Computed values

ordered In₀.₅Ga₀.₅Se₀.₅Te₀.₅ in P3m1, trigonal, Ge_Ga (next to 1 In and 3 Te), site fraction 1/8 by PBE+D3(BJ) => lattice constant a 4.062 Å, lattice constant c 16.50 Å, mean distance from the doped site to its 4 nearest neighbours 2.718 Å, change in volume per atom 0.406 %
titanium chromium nitride (Ti₂CrN₃) in Immm, orthorhombic, (010)-oriented surface, d_slab = 4.2 Å by PET-OMat-S (machine-learned potential) => surface energy 1.0 J/m2